Calculated properties

DFT-r2SCAN run on KTlZrF6 in P-31c finished: nearest neighbours (Zr–F) = 2.02 Å, nearest neighbours (K–F) = 2.67 Å, nearest neighbours (Tl–F) = 2.80 Å
r2SCAN+rVV10 run on VSe4At in C2/c finished: nearest neighbours (Se–Se) = 2.33 Å, nearest neighbours (V–Se) = 2.55 Å, nearest neighbours (At–At) = 3.24 Å
DFT-r2SCAN run on Ni3Cu4Zn2 in C2/m finished: nearest neighbours (Cu–Cu) = 2.47 Å, nearest neighbours (Ni–Cu) = 2.50 Å, nearest neighbours (Ni–Ni) = 2.50 Å, nearest neighbours (Ni–Zn) = 2.50 Å, nearest neighbours (Cu–Zn) = 2.52 Å
DFT-r2SCAN run on Sr3Si2B6O16 in P-1 finished: nearest neighbours (B–O) = 1.34 Å, nearest neighbours (Si–O) = 1.62 Å, nearest neighbours (Sr–O) = 2.52 Å